DFT results

Formula; Space group; Theory; Formation energy per atom [eV atom⁻¹]
Gd6Pd7Au; R-3, no. 148; PBE+U; -0.8